C3Si7 in Cm, monoclinic was studied in PET-OMat-S (machine-learned potential), where its volume equals 14 Å³ per atom. Ru6Co in R-3m (at 1.5 GPa) was studied in DFT-HSE06, where its density of states within about 0.2 eV of the Fermi level equals 0.534 states/eV per atom, its spin polarisation near the Fermi level equals -12.97 % and its largest spin moment on one atom equals 2.326 μB.